Computed values

optB88-vdW//rev-vdW-DF2 run on conversion of adsorbed CH3CH(CH3)OH to adsorbed CH3C(CH3)OH plus adsorbed hydrogen on Ru(0001) covered beforehand by 1.3 COD per nm², 1.59 nm² cell, cod: 1,5-cyclooctadiene (remark: the same calculation in rev-vdW-DF2 missed its lab check on clean surfaces' barriers) finished: intrinsic activation energy of the surface step, from the adsorbed reactant = 0.93 eV
PBE0-D3(BJ) on r2SCAN+rVV10 geometries run on amorphous ZnSnO3, reaction Sn-O + NH3 → Sn-NH2 + H-O of one molecule with one Sn-O bond, mean over 3 typical bonds (remark: barely checked against measurements; a learned potential made the glass; probably about 0.2 eV too low, to judge by coupled cluster on molecules; the search is unsure in glasses with a metal; at some sites the attacked bond doesn't fully break; a higher saddle may lie on the way; at some sites the energy may include a settling of the glass; at some sites it includes a lasting rearrangement of the glass) finished: transition state energy E_TS (referenced to the free gas and pristine glass) = 2.34 eV
HSE06 run on HfZrO4 (Pc), La on Hf's site next to Y on Hf's site, polar orthorhombic phase, Hf and Zr in alternate (001) planes, charge -1, spin 1/2, about C1 symmetry, nucleus: O with 2 Hf at 2.05 to 2.14 Å and 1 Zr at 2.16 Å, 4.58 Å from the atom with the most spin (remark: this charge is never the stable one) finished: p-projected spin magnetization within the atom's PAW sphere = 0.020 electrons
PBEsol run on p(2×2) buckled-dimer reconstruction of clean Ge(100), band of the symmetric Si-C stretch of CH3 bonded to Si (one mode per cell) at the reacting site after the step SiMe3(NMe2) → SiMe3* + NMe2*, slab model with a cell area of 1.3 nm² (remark: the product may have lower forms) finished: mean bond distance of the stretching bonds = 1.877 Å
r2SCAN run on hexagonal GaN, nearest-neighbor Sc_Ga–Be_i pair, charge +2, Cs symmetry, local vibrational mode: the 6th highest of 7, in a phonon gap (remark: its lab check passed, but had no case like this) finished: wave number within the harmonic approximation = 485 cm-1
PBEsol ΔSCF on HSE06 geometries run on nitrogen-containing SiO2 on the ±(0001) surfaces of 4H-SiC, C atom (bonded to 1 H at 1.11 Å and 3 Si at 1.84 to 1.88 Å; bonded to the added H; 1.1 Å into the 4H-SiC from the interface at the C face (000-1) of 4H-SiC) at interstitial H (charge -1; 2.1 Å into the 4H-SiC from the interface at the C face (000-1) of 4H-SiC) in a stack (remark: atoms' shifts narrowly missed their lab check; one small model of the interface) finished: C 1s chemical shift relative to the same atom in the absence of the defect = -2.70 eV, initial-state C 1s binding energy shift relative to the same atom in the defect-free structure = -2.80 eV, final-state component of the C 1s CLS vs. the same atom in the defect-free cell = 0.10 eV
r2SCAN molecular dynamics run on unpassivated a-Al2O3, one impact of a neutral 50 eV Ar atom, perpendicular impact, aimed 0.83 Å laterally from an O atom lying 1.5 Å beneath the top and 1.21 Å from an Al atom 1.9 Å beneath the top, 0 K slab (remark: not checked against measurements; one trajectory, not a mean; a learned potential made the glass) finished: relaxed retained-Ar depth below the host's top atom, negative above it = 4.5 Å, distance from the Ar that stays to the nearest O atom (after relaxing) = 2.50 Å, number of the slab's bonds left broken between the atoms that remain, after relaxing = 3, N_new, new bonds in the slab between remaining atoms after relaxing = 9
rev-vdW-DF2 with HSE06 band edges run on Dy2O3 (No. 206), Al_Dy, at the 8a Wyckoff position, CN = 6 (O), d_avg = 2.28 Å, Δμ_i = 0 for all exchanged species, referenced to the pure elements (remark: the guest's 4f shell is frozen; not checked against measurements) finished: formation energy (E_F = E_g/2) = 2.70 eV
HSE06-D3(BJ)//r2SCAN+rVV10 run on (0001)-oriented β-Si3N4 covered by NH2 and NH species at respective areal densities of 6.0 and 6.0 per nm², etch step (*N)2(*NH)Si(OH) + HF(g) + H2O(g) → (*N)2SiF(OH)···*NH2 + H2O(g) (HF adding across the Si-N back bond (to *NH), with H2O as the proton's relay), lateral cell size: 1.50 nm² (remark: not checked against measurements; a proton is already shared or passed in the adsorbed state) finished: ΔE_ads of the co-adsorbed reactant pair (negative if favorable) = -1.23 eV
LDA on r2SCAN+rVV10 geometries run on ferroelectric Pca2_1 Hf0.5Zr0.5O2(001) film sandwiched between Ag(111) electrodes under short-circuit conditions, 8 cation planes in the ordered alloy film, lattice mismatch taken up by straining the fcc silver, sharp-interface monodomain model, polarization relative to the cubic fluorite parent (remark: the same calculation in HSE06 missed its lab check) finished: n-type Schottky barrier with polarisation pointing towards the interface = 1.97 eV, hole SBH at the interface on the head side of the polarization vector = 2.02 eV
HSE06 run on monoclinic Ga2O3, nearest-neighbor Hf_Ga–Zn_Ga pair, charge +1, spin 1/2, on the Ga site with 4 O at a mean 1.84 Å and the Ga site with 6 O at a mean 2.00 Å, about C1 symmetry, nucleus: O with 3 Ga at 1.87 to 2.03 Å, 2.38 Å from the atom with the most spin finished: p-projected spin magnetization within the atom's PAW sphere = 0.225 electrons
PBEsol run on amorphous SiO2 with a surface OH density of 4.1 nm⁻², band of the bend of OH bonded to Si (mixed with the Si-O stretch of OH bonded to Si; motion of the slab's own bonds; the 2nd highest in wavenumber of 3 such; one mode per cell) at the reacting site before the step O-H* + (O)2Hf(C5H5)(NMe2)* → (O)3Hf(C5H5)* + HNMe2 (earlier: HfCp(NMe2)3 binds at O-H and loses NMe2 as HNMe2, then the grafted group loses NMe2 as HNMe2 to another O-H), slab model with a cell area of 1.5 nm² (remark: not checked against measurements; one small patch, and a learned potential made the glass; rough, from few k-points) finished: IR intensity per cell summed over both in-plane directions = 17 km/mol
optB86b-vdW on r2SCAN geometries run on IrSi (No. 62), Al_Si, chemical potentials bounded by the elemental phases or spontaneous vacancy formation, competing compounds not considered (remark: not checked against measurements) finished: defect formation energy of dissolved Al, Ir-rich chemical potentials, bulk Al reference = -1.12 eV, defect formation energy of dissolved Al, Si-rich chemical potentials, bulk Al reference = 0.17 eV
HSE06 ΔSCF on r2SCAN geometries run on amorphous In-Ga-Zn-O (In:Ga:Zn = 10:1:1), O atom (neighbours Ga at 1.81 Å (which has 4 O), Zn at 1.88 Å (4 O), In at 2.15 Å (5 O); 3.6 Å from the defect) at an O vacancy (charge 0; the missing O was bonded to 2 In and 1 Ga; nearest metals In at 1.7 Å, Ga at 1.8 Å, In at 2.6 Å, Zn at 3.7 Å and Ga at 3.8 Å) (remark: not checked against measurements; a learned potential made the glass) finished: O 1s core-level shift (CLS) from the mean O binding energy in the pristine film = 0.30 eV
r2SCAN run on SiC (P63mc), 6H polytype, in tension along [0001], other stresses relaxed (remark: on a k-mesh that may miss the band edges) finished: computed bandgap under a tensile strain of 12.5% = 1.95 eV, computed bandgap under a tensile strain of 15% = 2.01 eV, computed bandgap under a tensile strain of 15.7% = 2.05 eV, computed bandgap under a tensile strain of 16.2% = 2.06 eV, computed bandgap under a tensile strain of 16.9% = 2.12 eV, computed bandgap under a tensile strain of 17.5% = 2.16 eV
DD-PBE0 on HSE06 geometries run on wurtzite AlN, nearest-neighbor Hf_Al–V_N pair, charge 0, spin 1, about Cs symmetry, nucleus: Al with 4 N at 1.87 to 1.90 Å, 5.31 Å from the atom with the most spin, mean of 2 alike finished: quadrupole coupling constant C_Q(²⁷Al) = 1.92 MHz, atomic spin population (Voronoi partitioning) = 0.009 electrons
PBEsol run on La-substituted polar orthorhombic ZrO2 with La on 6.25% of cation sites and 1.56% of the O sites vacant to compensate it, Zr30La2O63 SQS (one configuration), (001) film strained biaxially by 0%, collective polarization reversal, anions crossing the cation planes, Pbcm-mediated (remark: the same calculation in r2SCAN+rVV10 missed its lab check; real films switch at far lower fields) finished: intrinsic coercive field from max. dE/dP along the path, forward switching = 14.9 MV/cm, E_c (intrinsic, max. path slope, backward) = 14.5 MV/cm
ωB97X-D3(BJ) run on bimolecular gas-phase abstraction step NH2 + SiH(CH3)3 → NH3 + Si(CH3)3 finished: ΔS_r(T = 298 K, P = 1 bar) = 3.6 J/(mol K), ΔZPE of reaction = 15.7 kJ/mol
one-shot HSE06 on r2SCAN+rVV10 orbitals and geometries run on substrate-free Hf0.5Zr0.5O2 film 6 cation layers thick, cut parallel to the (101) plane of the tetragonal P42/nmc crystal, indexed on a 3.6 × 3.6 × 5.2 Å cell, Hf and Zr in alternate planes, with 2 H2O taken up on each face, doped with 2 Gd for Hf and 1 O vacancy per 45 Å² cell, dopants in the second cation layer at the face with the higher vacuum level before doping (remark: not checked against measurements; includes a lasting rearrangement of the host; includes a move of the O vacancy to the surface; sensitive to the arrangement of H; the k-mesh can miss a band edge; 4f levels left out) finished: vacuum level minus VBM at the face whose vacuum level was higher before doping = 6.27 eV, IP (face with the lower vacuum level prior to doping) = 7.71 eV, E_A at the face with the higher vacuum level prior to doping = 1.02 eV, χ, face with the lower vacuum level pre-doping = 2.46 eV, computed band gap (counting any surface states) = 5.25 eV
HSE06 run on O dangling bond with a single Ge back-bond near the GeO2/Ge(110) interface, 1.6 Å into the amorphous GeO2 from interface 1, E_F at the VBM of Ge, vs. H2 molecules (remark: one site in one model; a nearby site is lower; a lower state of another sort isn't counted; not checked against measurements) finished: defect formation energy with the hydrogen-passivated site as the starting structure, charge -1 = 2.05 eV
rev-vdW-DF2 run on elementary step BN(C(CH3)(NCH3))(CH3)* → B* + Me-amd* over Co(0001), Me-amd: N,N'-dimethylacetamidinate finished: transition-state B–N bond length for the bond being broken = 2.41 Å, imaginary frequency of the transition state (magnitude, rigid slab) = 112 cm-1, q_Bader(ads) at the TS = -0.42 e, zero-point energy correction to the forward activation energy = -0.05 eV
LAK on r2SCAN geometries run on amorphous In-Ga-Zn-O (In:Ga:Zn = 2:3:1), O atom (bonded to 3 Ga; to 1 In and 2 Ga without the defect; 3.62 Å from the defect) at interstitial H (charge +1; as a hydroxyl; nearest metals Ga at 2.3 Å, Ga at 2.5 Å, Ga at 2.5 Å, Ga at 2.9 Å and Zn at 3.0 Å) (remark: such values missed their lab check; a learned potential made the glass; includes a lasting rearrangement of the glass) finished: ¹⁷O quadrupolar coupling constant C_Q = 4.59 MHz
ωB97X-D3(BJ) run on the gas-phase reaction Hf(CH3O)(MeCp)2(CH3) + Si(NH2)4 → Hf(CH3O)(MeCp)(CH3)(NH2) + Si(NH2)3(cyclo[C(CH3)CHCHCHCH]), second reactant: a molecular model of an amino group; surface modeled: silicon nitride (remark: another of the model's groups binds in the highest saddle, which may lie too low) finished: entropy of activation at 298 K with respect to the free reactants (singlet channel, 1 bar standard state) = -213.6 J/(mol K), ΔZPVE from the separated reactants to the singlet TS = 11.0 kJ/mol
r2SCAN run on amorphous form of InGaZnO4, Zn atom (bonded to 4 O; 3.39 Å from the defect) at an O vacancy with one H 2.3 Å away (charge +1; as H on metal; the missing O was bonded to 1 In, 1 Ga and 2 Zn; the metals nearest to the vacant site are Ga at 2.0 Å, Zn at 2.2 Å, Zn at 2.4 Å, In at 3.0 Å and Ga at 3.1 Å) (remark: not checked against measurements; a learned potential made the glass; without the cell's charged background, about 0.2 eV higher per unit of positive charge; with the core hole its sign may differ) finished: Zn 1s binding energy shift in the initial-state approximation, relative to the Zn mean in the pristine film = 0.37 eV, initial-state Zn 1s core-level binding energy shift relative to the same atom in the defect-free structure = 0.15 eV
DD-r2SCAN run on Si-I, nearest-neighbor Bi_Si–C_Si pair, spin state with total moment 0 μB for defect charge +1 and 1 μB for defect charge 0 (remark: such values missed their lab check) finished: vertical optical emission energy, conduction band to defect, charge +1 before capture = 0.27 eV, vertical photoionisation energy for electron release from charge state 0 = 0.79 eV, vertical transition energy for radiative hole capture, initial charge state 0 = 0.35 eV, vertical photoionisation energy for hole release from charge state +1 = 0.88 eV
HISS run on vacant O site near the interface of the Hf0.5Zr0.5O2/SiO2 stack on the (001) face of Si, 2.7 Å into the amorphous Hf0.5Zr0.5O2 from interface 2, the first interface of SiO2 with Hf0.5Zr0.5O2, at a site bonded to 1 Hf + 2 Zr, Fermi level at the VBM of Si, against O2 molecules (remark: one site in one model; not checked against measurements) finished: ΔE_f, charge state +1 = 5.86 eV, ΔE_f, charge state 0 = 6.88 eV
r2SCAN+rVV10 run on O-doped layered hexagonal Al0.75Sc0.25N, held flat, with O on 6.25% of anion sites and 2.08% of cation sites vacant for compensation, film constrained in plane to the (0001) net of the wurtzite phase, equibiaxial strain +1%, alloy modeled by one Al35Sc12N45O3 SQS finished: average Bader charge of Al = 2.52 e, average Bader charge of Sc = 1.87 e, average Bader charge of N = -2.35 e, average Bader charge of O = -1.61 e
DD-PBE0 on HSE06 geometries run on hexagonal La2O3, nearest-neighbor Si_La–O_i pair, charge 0, spin 1/2, about C1 symmetry, nucleus: O with 1 O at 2.20 Å and 5 La at 2.49 to 2.84 Å, with the most spin (remark: this charge is never the stable one) finished: isotropic hyperfine interaction with the oxygen-17 nucleus = -83.0 MHz, ¹⁷O dipolar hyperfine coupling T (A∥ = a_iso + 2T) = -84.6 MHz, ¹⁷O C_Q = -8.85 MHz, atomic spin population (Voronoi partitioning) = 0.549 electrons
HSE06 run on V_Ge near the HfO2/Ge(001) interface, 0.5 Å into the Ge from interface 1, the upper (001) face of Ge against HfO2, at a site bonded to 2 Ge + 2 O (remark: one site in one model; this method missed its lab check) finished: isotropic Ge-73 hyperfine coupling constant of the atom with the largest spin density, charge state -3 = -172.7 MHz
DD-r2SCAN run on rutile GeO2 (P42/mnm), vanadium (V, which isn't a vacancy) on Ge's site, in its lowest form at each charge (remark: not checked against measurements) finished: relaxation volume in charge state 0 = 1.5 Å³
transition-state theory on r2SCAN+rVV10 run on amorphous Nb2O5 network, reaction Nb-O + CH3OH → Nb-OCH3 + H-O of one molecule with one Nb-O bond, for one 2.05 Å Nb–O bond chosen for its low-energy transition state, attacked Nb coordinated by 6 O, leaving O by 2 Nb, Nb–O–Nb angle 135° (remark: not checked against measurements; a learned potential made the glass; may be several orders of magnitude too high; the search is unsure in glasses with a metal; the attacked bond doesn't fully break; no tunnelling or back reaction) finished: log10 of the first-order rate constant in s⁻¹ at 25 °C for a molecule adjacent to the bond = -3.3, log10 of the number of reactions per bond per second at 25 °C when equilibrated with the gas at 1 bar = -3.3
transition-state theory with Eckart tunneling on r2SCAN-D4//ωB97X-D3(BJ) run on the gas-phase protolysis MoCl2I3 + HI → MoClI4 + HCl (remark: the same calculation in ωB97M-V missed its lab check on rates) finished: log₁₀ of the second-order rate constant (cm³ molecule⁻¹ s⁻¹) in the infinite-pressure limit at 100 °C = -17.4, log₁₀ of the second-order rate constant (cm³ molecule⁻¹ s⁻¹) in the infinite-pressure limit at 200 °C = -16.7, log₁₀ of the second-order rate constant (cm³ molecule⁻¹ s⁻¹) in the infinite-pressure limit at 300 °C = -16.3, log₁₀ of the second-order rate constant (cm³ molecule⁻¹ s⁻¹) in the infinite-pressure limit at 400 °C = -15.9